HSE06 predicts that La substituting for Sr in SrYGa4 (I-4m2) (1 in 5) has a substitution energy E_sub of -1.1 eV.
HISS predicts that the (100) surface of Ca2Pd3Sb2 (C2/m) (14.9 Å film) has a work function Φ of 3.6 eV.
r2SCAN predicts that a neutral Cu vacancy in a sheet of Cu2MoCl6 (36-atom cell, from the pure elements) has a formation energy E_f of 0.5 eV.
r2SCAN gives the (11-20) surface of Ge4C (R-3m) (3.7 Å film) a mean density of states in a window of roughly ±0.2 eV centred on E_F of 0.528 states/eV per atom.
PET-MAD-S 1.6 (machine-learned potential) predicts that a neutral Ge antisite on the Zn site (5-fold site) in Ga4Zn3Sr2Ge (P-4m2) (30-site supercell, all Δμ = 0 relative to the elemental phases) has a formation energy E_f of 0.1 eV.
HSE06 gives a (010)-oriented Zn2Cs2STe2 surface (C2/m) (11.0 Å thin film) an E_surf of 0.2 J/m^2.
r2SCAN predicts that La incorporated on the Ba sublattice in cubic double perovskite ReCaBa2O6 (sublattice concentration 1/8) (remark: doubtful) has a substitution energy E_sub of -0.2 eV.
PBEsol predicts that a (100)-oriented ZnLiKO2 surface (C2/m) (9.3 Å thin film) has an IP of 2.9 eV.
r2SCAN predicts that ZrAgScS4 (Imma) has an electron band mass of 0.36 m₀.
MACE-MPA-0 (machine-learned potential) predicts that a (101)-oriented In2Pd4La surface (I4/mmm) (4.4 Å thin film) has an E_surf of 0.9 J/m^2.
mBJ predicts that GaAlMgS2Se2 (P1) has an electron band mass of 0.35 m₀.
PBEsol gives a (11-20)-oriented CuCoHf2Ge2 surface (P3m1) (4.1 Å thin film) an E_surf of 2.0 J/m^2.
PBEsol gives a (100)-oriented MoV8 surface (I4/mmm) (4.5 Å thin film) a mean density of states in a window of roughly ±0.2 eV centred on E_F of 0.963 states/eV per atom.
SCAN+rVV10 gives the (10-10) surface of Ca2CuAl3 (P63/mmc) (14.5 Å film) (remark: doubtful: it includes the strain energy of another functional's geometry) an E_surf of 1.0 J/m^2.
LDA predicts that a two-dimensional crystal of AsSeCl (P6_3mc) (5L) (remark: doubtful) has a work function Φ of 6.8 eV.
HSE06 gives Na substituting for Zr in Zr2V3Cr (R-3m) (1 in 8) a substitution energy E_sub of 3.8 eV.